{"compound": "NbZrFeO6", "space_group": "#102", "method": "G0W0@r²SCAN", "minimum direct quasiparticle gap within a single spin channel (G_0W_0, r²SCAN starting point) [eV]": 3.30, "CBM exchange splitting ΔEex (G₀W₀/r²SCAN) [eV]": 0.00, "G₀W₀(r²SCAN) bandgap [eV]": 3.23, "VBM spin splitting from G0W0 with an r2SCAN starting point [eV]": 0.00}